DFT results

Crystal, Symmetry, System, Method, Remark, Highest Γ-point phonon frequency [cm^-1]
Cs2SnCl2I2, I4/mmm, -, PET-OMAD-S+D3(BJ) (machine-learned potential), without LO-TO splitting, 117
ordered Zn1.5Cd0.5OS, C2, +1% biaxial strain in the (001) plane, PBEsol, without LO-TO splitting, 456
ordered Mg0.25Cd0.5Zn0.25Se, Pm, at 1 GPa, PBEsol, without LO-TO splitting, 283
Ag7Pt, Fm-3m, -, PBEsol, without LO-TO splitting, 190